{"formula": "Mo2ReSnS8", "sg": "Cm, #8", "case": "Sb incorporated on the Mo sublattice, 1 in 4", "xc": "rVV10", "remark": "doubtful: it relaxed to a cell whose proportions differ from the given one's by over 8%", "density of states within about 0.4 eV of the Fermi energy [states/eV per atom]": 0.280}
{"formula": "TiCoPtCu", "sg": "Pmmm", "case": "Cd substituting for Cu, 1 in 8", "xc": "HISS", "density of states within about 0.4 eV of the Fermi energy [states/eV per atom]": 0.283}
{"formula": "Ba2AuAg3Sn4", "sg": "P-4m2, #115", "xc": "SCAN+rVV10", "density of states within about 0.4 eV of the Fermi energy [states/eV per atom]": 0.459}
{"formula": "Ba5V5O14", "sg": "P-3m1", "case": "S substituting for V (site 2 of 3), 1 in 5", "xc": "LDA", "density of states within about 0.4 eV of the Fermi energy [states/eV per atom]": 0.274, "spin polarisation of the electronic states near the Fermi level [%]": 8.88, "total magnetization of the cell [Bohr magnetons]": 2.929, "largest atomic spin magnetic moment [Bohr magnetons]": 1.658}
{"formula": "TiPt3CuAg", "sg": "Pm, #6", "xc": "GGA-PBEsol", "density of states within about 0.4 eV of the Fermi energy [states/eV per atom]": 0.431, "ΔE_mix vs. Cmmm TiPt3Ag2 and Cmmm TiPt3Cu2 [meV atom⁻¹]": 17.70}
{"formula": "PdNi2Si4", "sg": "R-3m, #166", "xc": "r²SCAN", "remark": "doubtful", "density of states within about 0.4 eV of the Fermi energy [states/eV per atom]": 0.243}
{"formula": "A15 niobium-tin", "xc": "r2SCAN+SOC", "density of states within about 0.4 eV of the Fermi energy [states/eV per atom]": 1.095}
{"formula": "NbMoW2", "sg": "Imm2, #44", "xc": "HSE", "density of states within about 0.4 eV of the Fermi energy [states/eV per atom]": 0.340, "ΔE_mix vs. Immm NbMo3 and Immm NbW3 [meV atom⁻¹]": 11.93}
{"formula": "Ta4Se9S3", "sg": "Pm", "xc": "LDA", "density of states within about 0.4 eV of the Fermi energy [states/eV per atom]": 0.224}
{"formula": "Sc5Si3", "sg": "P6_3/mcm, #193", "case": "Bi incorporated on the Sc sublattice (15-fold site), 1 in 20", "xc": "HSE", "density of states within about 0.4 eV of the Fermi energy [states/eV per atom]": 0.447}
{"formula": "CaPt4Si2", "sg": "P4_2/mnm, #136", "case": "Hf incorporated on the Ca sublattice, 1 in 4", "xc": "GGA-PBEsol", "density of states within about 0.4 eV of the Fermi energy [states/eV per atom]": 0.432}
{"formula": "IrAl2", "sg": "P31m", "xc": "HISS", "density of states within about 0.4 eV of the Fermi energy [states/eV per atom]": 0.180}